First-principles data

Ti2Ru5Ir (space group Amm2) by r2SCAN+D3(BJ)-ATM → volume 14.0 Å3/atom